Calculated properties

Q: What does HSE06-D3(BJ)//r2SCAN+rVV10 give for the reaction [C5H7O2]* + Hf(MeCp)2Me(OMe) → Me* + [C5H7O2]Hf(MeCp)2(OMe)* (Hf(MeCp)2Me(OMe) = methoxo(methyl)bis(methylcyclopentadienyl)hafnium) at a full inhibitor layer of acetylacetone (enol) (bound by Hacac + OH* → C5H7O2* + H2O; 3.3 per nm²) on OH-terminated amorphous HfO$_2$ (6.7 OH nm⁻²) (1.19 nm² of surface per supercell) (remark: not checked against measurements; an unconfirmed saddle; one patch of a glass that a learned potential made)?
A: The transition-state energy (relative to the separated reactants) is 1.35 eV and the activation barrier (from the adsorbed state) is 2.16 eV.

Task: estimate the ωB97X-D3(BJ) result for gaseous Hf(OMe)4(CO)⁺ (doublet, cation of: carbonyltetramethoxohafnium).
Answer: Hirshfeld charge on the Hf atom 0.83 e, least positive Hirshfeld charge on one methoxo ligand -0.15 e, most positive Hirshfeld charge on one methoxo ligand 0.33 e, Hirshfeld charge on the carbonyl ligand 0.25 e, Hirshfeld spin population on the Hf atom 0.01 and lowest Hirshfeld spin population on one methoxo ligand 0.00

Q: What does r²SCAN give for Y-doped wurtzite Al$_{0.67}$Sc$_{0.33}$N with Y on 16.7% of cation sites ((0001) monodomain film, in-plane biaxial strain 0%, a single quasi-random Al$_{24}$Sc$_{16}$Y$_8$N$_{48}$ configuration) (remark: not checked against measurements)?
A: The piezoelectric constant e33 is 2.82 C/m², the piezoelectric constant e31 is -0.79 C/m², the piezoelectric constant e15 is -0.23 C/m² and the piezoelectric constant e31,f of a clamped film is -2.90 C/m².

Task: estimate the HSE result for P$_{Si}$-Vac$_{O}$ in alpha-quartz SiO$_2$ [P3$_2$21] (minimum-energy configuration at every charge state) (remark: not checked against measurements).
Answer: relaxation volume (charge +1, Fermi level at the valence band top) -28.9 Å³, relaxation volume (charge +1, Fermi level at the conduction band bottom) -12.1 Å³, slope of the formation energy with tensile biaxial strain in the (001) plane (charge +1, Fermi level at the valence band top) 106 meV/%, slope of the formation energy with tensile strain under uniaxial stress along [100] (charge +1, Fermi level at the valence band top, minimum over orientations) 20 meV/% and slope of the formation energy with tensile strain under uniaxial stress along [100] (charge +1, Fermi level at the valence band top, maximum over orientations) 96 meV/%